DFT results

formula, case, theory, remark, result
free-standing (001) slab of monoclinic (P21/c) HfO2 with 6 cation layers, "1×2 cell, bare", r²SCAN+rVV10, the same calculation in HSE06 missed its lab check; the k-mesh can miss a band edge, "ionisation energy (from the bulk band edge, mean of both faces) 8.06 eV"
a free-standing (100) film of 6 cation layers cut from polar orthorhombic (Pca21) ZrO2, "polar axis c, with 1 × (O added as a peroxide) on each face per 26 Å² cell", one-shot HSE06 on r²SCAN+rVV10 orbitals and geometries, this method missed its lab check; it may have no barrier to the lower form; only metastable; the k-mesh can miss a band edge, "ionisation energy (from the bulk band edge, mean of both faces) 8.43 eV"
"slab model of the orthorhombic Pca21 Hf0.5Zr0.5O2 (011) surface (free-standing, 8 cation layers)", "polar axis c, Hf and Zr in alternate planes, with 1 HF taken up on each face per 37 Å² cell", one-shot HSE06 on r²SCAN+rVV10 orbitals and geometries, not checked against measurements; it may have no barrier to the lower form; sensitive to the arrangement of H; only metastable; the k-mesh can miss a band edge, ionisation energy (polarization's positive face) 7.19 eV; ionisation energy (polarization's negative face) 9.13 eV; electron affinity (polarization's positive face) 2.62 eV; electron affinity (polarization's negative face) 4.55 eV; calculated band gap (counting any surface states) 4.6 eV